r²SCAN+rVV10 with HSE06 band edges predicts that F-43m SiC (110) covered by Fm-3m CaF2 (110) has a hole barrier from the film into the substrate of -5.23 eV and an electron barrier from the substrate into the film of 2.04 eV. r²SCAN+rVV10 predicts that a film of P6/mmm HfB2 (0001) on P-1 Mg2V2O7 (001) (remark: this method failed a lab check: work of separation) has a work of separation of 3.24 J m-2. r²SCAN+rVV10 with HSE06 band edges predicts that monolayer WSe2 on Hf(0001) (remark: this method failed a lab check: a barrier's change between two contacts, against spectra) has an n-SBH of 0.737 eV and a p-SBH of 1.012 eV. r²SCAN+rVV10 gives Cmcm BaPd(010) on P63/mmc Ti3SiC2(0001) a work of separation of 1.92 J m-2, a shortest interfacial contact distance of 2.33 Å and a work function of the film minus that of the substrate of -2.85 eV. r²SCAN+rVV10 predicts that a film of Fdd2 Ba3P4 (010) on P6_3/mmc LiO (10-10) has a work of separation of 1.21 J m-2, a shortest interfacial contact distance of 2.35 Å and an interfacial dipole energy of -0.18 eV. r²SCAN+rVV10 predicts that C2/m AlNbO4(001) on I4/mmm Nd2O2Te(101) has a work of separation of 0.64 J m-2, a shortest interfacial contact distance of 1.81 Å and an interfacial dipole energy of 0.88 eV. a dielectric-dependent hybrid+SOC predicts that AgNbO3/SrHf0.75Ti0.25O3 on SrHf0.75Ti0.25O3(001) (remark: this method failed a lab check: barrier for electrons) has an electron barrier from the first layer into the second layer of 1.554 eV. r²SCAN with hybrid band edges gives the Nb0.7Si0.3O2.35–4H-SiC interface (remark: a learned potential made the glass; this method failed a lab check: barrier for electrons) an electron injection barrier of -0.008 eV. r²SCAN+rVV10 with HSE06 band edges gives the I4/mcm Hf2Ge (211)/P6_3/mmc BaNiO3 (11-20) contact (remark: this method failed a lab check: a barrier's change between two metals on one substrate) an n-SBH of 0.43 eV and a p-SBH of 2.77 eV. HSE06+SOC predicts that InAsSb (93.75% Sb)/InGaSb (56.25% In) on InP0.0625Sb0.9375(001) (remark: a layer has next to no gap) has an electron barrier from the first layer into the second layer of 0.017 eV, a hole barrier from the first layer into the second layer of -0.102 eV, a theoretical band gap of the first layer of 0.008 eV and a theoretical band gap of the second layer of -0.078 eV. r²SCAN+rVV10 predicts that P63/mmc Zr(10-10) on Pm-3m CsPbF3(100) has a shortest interfacial contact distance of 1.99 Å and an interfacial dipole energy of 0.11 eV. r2SCAN gives a crystalline Ag3Pt/HfSiO4 gate stack, with 2 interfacial O atoms per nm² (remark: a learned potential made the glass; this method failed its lab check) an effective work function of 5.958 eV.